Computed values

| Crystal | System | Theory | Remark | Energy of the final state relative to the neutral site alone and a free H atom [eV] |
|---|---|---|---|---|
| O vacancy close to the o-Hf0.5Zr0.5O2(100)/a-SiO2 heterointerface | 1.8 Å into the amorphous SiO2 from interface 1, total charge 0, reaction: Si-Si + a free H atom → Si• + H-Si, or a bridge of H | DFT (r2SCAN) | one path at one site in one model; an end point may not be fully relaxed; may include a change elsewhere in the stack; the path dips below its end; not checked against measurements | -0.48 |
| an O vacancy near the interface of Si4O5N2 on Si(001) | 4.7 Å into the amorphous Si4O5N2 from interface 1, total charge 0, reaction: among the atoms of Si-Si + a free H atom, a step that forms Si-H | DFT (r2SCAN) | one path at one site in one model; not checked against measurements | -3.15 |
| a regular Si-O bond near the interface of amorphous SiO2 on amorphous InGaZnO4 (model 2) | 2.1 Å into the amorphous SiO2 from interface 1, total charge 0, reaction: Si-O + a free H atom → Si• + H-O | RPBE | one path at one site in one model; an end point may not be fully relaxed; the path dips below its end; not checked against measurements | 0.48 |